Calculated properties

r²SCAN+rVV10 run on CePdCl6 (P-1) finished: mean electron mass = 6.70 m_e
r²SCAN + spin-orbit coupling run on Sr4Rh2HfO9 (P321) finished: valence spin splitting = 0.00 meV, conduction spin splitting = 2 meV
r2SCAN run on triclinic Gd₃(BO₃)S₃ (No. 2) finished: net moment = 0.0 μB/atom
r2SCAN run on tetragonal K₂PaTeO₆ (No. 99) finished: absorption of a small sphere in water (400 to 700 nm) = 2.6 μm²/μm³, absorption of a small sphere in water (700 to 1350 nm) = 6.5 μm²/μm³
r²SCAN+rVV10 run on Ba6Te3SCl2 (C2/m) finished: states at the Fermi level per eV per atom of its element (Ba 5d) = 0.67, states at the Fermi level per eV per atom of its element (Te 5s) = 0.001, states at the Fermi level per eV per atom of its element (Te 5p) = 0.040, states at the Fermi level per eV per atom of its element (S 3p) = 0.035, states at the Fermi level per eV per atom of its element (Cl 3p) = 0.026
r2SCAN run on monoclinic CaZn₂F₆ (No. 12) finished: elastic constant (C11) = 102 GPa, elastic constant (C12) = 52.0 GPa, elastic constant (C13) = 55.4 GPa, elastic constant (C22) = 132 GPa, elastic constant (C23) = 36.9 GPa, elastic constant (C33) = 95.1 GPa
r²SCAN+rVV10 run on Y4SbTe2S (P2/m) finished: states at the Fermi level = 0.41 per eV per atom
r2SCAN run on monoclinic Rh₄Ge₃P (No. 6) finished: field gradient Vzz (P) = -4.24 ×10²¹ V/m², field gradient's asymmetry (P) = 0.46
r2SCAN run on tetragonal CoNi₂PdN (No. 123) finished: electrons per atom (filled shells, N 2p) = 4.3, band centre from the Fermi level (filled shells, N 2p) = -6.61 eV
r²SCAN+rVV10 run on monoclinic Rb₂Ce₂CdSe₆ (No. 12) finished: distance to the next valence band = 0.00 eV
r²SCAN shifted to the HSE06 gap + spin-orbit coupling run on orthorhombic CsBi₂CuS₄ (No. 36) finished: refractive index at 589 nm (along a) = 4.00, refractive index at 589 nm (along b) = 3.83, refractive index at 589 nm (along c) = 4.20
r2SCAN run on Y2CuIn3 (P3m1) finished: bulk modulus = 69 GPa
r2SCAN run on ZnMnAl4Se8 (C2) finished: largest spin moment within a sphere = 4.30 μB
r2SCAN run on Au3InAl (P21/m) finished: bulk modulus = 88 GPa
r2SCAN run on CdGa4As4S (R3m) finished: mean Bader basin volume (Cd) = 21.4 Å³, mean Bader basin volume (Ga) = 16.5 Å³, mean Bader basin volume (As) = 29.2 Å³, mean Bader basin volume (S) = 27.7 Å³
r2SCAN run on orthorhombic Sr₈Cu₃In₄N₅ (No. 71) finished: unscreened plasma energy of free electrons = 2.40 eV, least unscreened plasma energy over polarisations = 0.48 eV, lowest plasmon = 1.04 eV, width of clear window above plasmon = 0.00 eV, sunlight absorbed by an opaque piece = 57 %, daylight through a 10 nm film = 32 %
r²SCAN+rVV10 shifted to the HSE06 gap run on Mn(SCN)2·4H2O (P21/c) finished: onset of direct absorption at 1 per μm = 5.10 eV, computed onset above band gap = 0.10 eV, onset of direct absorption at 10 per μm = 6.36 eV, direct absorption at 589 nm = 0.00 per μm, efficiency of an ideal solar cell 0.5 μm thick by direct absorption = 0.0 %
r²SCAN+rVV10 run on Na3Sr3GaAs4 (P63mc) finished: mean Bader basin volume (Na) = 11.4 Å³, mean Bader basin volume (Sr) = 20.4 Å³, mean Bader basin volume (Ga) = 16.1 Å³, mean Bader basin volume (As) = 46.2 Å³
r²SCAN+rVV10 run on C4H12Cl2CuN20 (P4nc) finished: nearest neighbours (N–H) = 1.01 Å, nearest neighbours (N–N) = 1.28 Å, nearest neighbours (C–N) = 1.33 Å, nearest neighbours (Cu–N) = 2.00 Å, nearest neighbours (H–Cl) = 2.16 Å, nearest neighbours (Cu–Cl) = 2.57 Å
r²SCAN+rVV10 run on orthorhombic CsFe₂S₃ (No. 63) finished: electron density of states mass = 13 m_e, effective density of conduction states at 300 K = 1.2e+21 per cm³, distance to the next conduction band of its spin = 0.00 eV, hole mass = 7.3 m_e, hole density of states mass = 6.8 m_e, effective density of valence states at 300 K = 4.4e+20 per cm³
r²SCAN+U run on monoclinic CaLa₃Co₂O₈ (No. 8) finished: energy above hull = 11 meV/atom, density = 6.31 g/cm³
r²SCAN shifted to the HSE06 gap run on tetragonal Ag₅BiF₈ (No. 119) finished: onset of direct absorption at 1 per μm = 3.53 eV, computed onset above band gap = 0.47 eV, onset of direct absorption at 10 per μm = 3.80 eV, direct absorption at 589 nm = 0.00 per μm, efficiency of an ideal solar cell 0.5 μm thick by direct absorption = 1.0 %
r2SCAN run on cubic TiNbMo₂ (No. 225) finished: interband ε2 (0.5 eV) = 79, interband ε2 (0.75 eV) = 53, interband ε2 (1 eV) = 30, interband ε2 (1.25 eV) = 27, interband ε2 (1.5 eV) = 18, interband ε2 (2 eV) = 19
r2SCAN run on tetragonal La₅Cu₅O₁₃ (No. 83) finished: states at the Fermi level = 0.11 per eV per atom